{"compound": "reidite (ZrSiO4)", "space_group": "I4_1/a", "method": "DFT (r2SCAN)", "(001) surface energy (lowest-energy termination) [J/m2]": 1.146}
{"compound": "hexagonal BaRhAs", "space_group": "P6_3/mmc", "system": "face: (0 0 1)", "method": "r2SCAN+rVV10", "(001) surface energy (lowest-energy termination) [J/m2]": 0.72, "(001) work function for the energetically most favorable termination [eV]": 2.97}
{"compound": "scheelite CaWO4", "method": "r2SCAN+rVV10", "(001) surface energy (lowest-energy termination) [J/m2]": 0.754}
{"compound": "tetragonal SrAl4", "space_group": "I4/mmm", "system": "face: (0 0 1)", "method": "DFT (r2SCAN)", "(001) surface energy (lowest-energy termination) [J/m2]": 0.56, "(001) work function for the energetically most favorable termination [eV]": 2.24}
{"compound": "tetragonal LiEr3In4", "space_group": "P4/mmm", "system": "face: (0 0 1)", "method": "r2SCAN+rVV10", "(001) surface energy (lowest-energy termination) [J/m2]": 0.59, "(001) work function for the energetically most favorable termination [eV]": 3.04}
{"compound": "pyrochlore In2Ge2O7", "method": "r2SCAN+rVV10", "(001) surface energy (lowest-energy termination) [J/m2]": 1.772}
{"compound": "PdIn2", "space_group": "Fm-3m", "method": "DFT (r2SCAN)", "(001) surface energy (lowest-energy termination) [J/m2]": 0.734}
{"compound": "Mn2Ga3", "space_group": "P4/m", "system": "face: (0 0 1)", "method": "DFT (r2SCAN)", "(001) surface energy (lowest-energy termination) [J/m2]": 1.00}
{"compound": "AlAs", "method": "DFT (r2SCAN)", "(001) surface energy (lowest-energy termination) [J/m2]": 1.209}
{"compound": "tetragonal Mg2CdZnS4", "space_group": "I-42m", "method": "r2SCAN+rVV10", "(001) surface energy (lowest-energy termination) [J/m2]": 0.892}
{"compound": "zinc-blende MgSe", "space_group": "F-43m", "method": "DFT (r2SCAN)", "(001) surface energy (lowest-energy termination) [J/m2]": 0.864}
{"compound": "layered perovskite Sr2TiO4", "method": "r2SCAN+rVV10", "(001) surface energy (lowest-energy termination) [J/m2]": 0.904}
{"compound": "Lu2Sn2O7", "space_group": "Fd-3m", "method": "r2SCAN+rVV10", "(001) surface energy (lowest-energy termination) [J/m2]": 1.965}
{"compound": "stannite CuZn2GaSe4", "space_group": "I-42m", "method": "r2SCAN+rVV10", "(001) surface energy (lowest-energy termination) [J/m2]": 0.674}
{"compound": "alpha-Ti3SiC2", "system": "face: (0 0 1)", "method": "DFT (r2SCAN)", "(001) surface energy (lowest-energy termination) [J/m2]": 2.66, "(001) work function for the energetically most favorable termination [eV]": 5.05}
{"compound": "cubic ZnPo", "space_group": "F-43m", "method": "DFT (r2SCAN)", "(001) surface energy (lowest-energy termination) [J/m2]": 0.322}
{"compound": "hexagonal InHf3N2", "space_group": "P6_3/mmc", "system": "face: (0 0 1)", "method": "DFT (r2SCAN)", "(001) surface energy (lowest-energy termination) [J/m2]": 1.02, "(001) work function for the energetically most favorable termination [eV]": 3.96}
{"compound": "trigonal HfNbGaC", "space_group": "P-3m1", "system": "face: (0 0 1)", "method": "DFT (r2SCAN)", "(001) surface energy (lowest-energy termination) [J/m2]": 1.85, "(001) work function for the energetically most favorable termination [eV]": 4.33}
{"compound": "rhombohedral Ca2Rh3Sb", "space_group": "R-3m", "system": "face: (0 0 1)", "method": "DFT (PBEsol)", "(001) surface energy (lowest-energy termination) [J/m2]": 0.64, "(001) work function for the energetically most favorable termination [eV]": 2.92}
{"compound": "tetragonal MgHgZn2S4", "space_group": "I-42m", "method": "r2SCAN+rVV10", "(001) surface energy (lowest-energy termination) [J/m2]": 0.52}
{"compound": "cubic La3Ga5O12", "space_group": "Ia-3d", "method": "DFT (r2SCAN)", "(001) surface energy (lowest-energy termination) [J/m2]": 1.119}
{"compound": "cubic Hg3CdTe4", "space_group": "P-43m", "method": "r2SCAN+rVV10", "(001) surface energy (lowest-energy termination) [J/m2]": 0.235}
{"compound": "HfGeO4", "space_group": "I41/a", "method": "r2SCAN+rVV10", "(001) surface energy (lowest-energy termination) [J/m2]": 1.447}
{"compound": "cubic La3In5O12", "space_group": "Ia-3d", "method": "DFT (r2SCAN)", "(001) surface energy (lowest-energy termination) [J/m2]": 1.07}
{"compound": "Mn2GeC", "space_group": "P63/mmc", "system": "face: (0 0 1)", "method": "r2SCAN+rVV10", "(001) surface energy (lowest-energy termination) [J/m2]": 1.76, "(001) work function for the energetically most favorable termination [eV]": 5.29}
{"compound": "tetragonal CuZn2InSe4", "space_group": "I-42m", "method": "DFT (r2SCAN)", "(001) surface energy (lowest-energy termination) [J/m2]": 0.53}
{"compound": "tetragonal Ti2Ta2In", "space_group": "I4/mmm", "system": "face: (0 0 1)", "method": "DFT (r2SCAN)", "(001) surface energy (lowest-energy termination) [J/m2]": 1.09, "(001) work function for the energetically most favorable termination [eV]": 3.88}
{"compound": "scheelite-type LaAsO4", "method": "r2SCAN+rVV10", "(001) surface energy (lowest-energy termination) [J/m2]": 0.967}
{"compound": "Sc4InN3", "space_group": "P63/mmc", "system": "face: (0 0 1)", "method": "DFT (r2SCAN)", "(001) surface energy (lowest-energy termination) [J/m2]": 1.04, "(001) work function for the energetically most favorable termination [eV]": 4.36}
{"compound": "HfTaAlC", "space_group": "P-6m2", "system": "face: (0 0 1)", "method": "DFT (r2SCAN)", "(001) surface energy (lowest-energy termination) [J/m2]": 1.82, "(001) work function for the energetically most favorable termination [eV]": 4.04}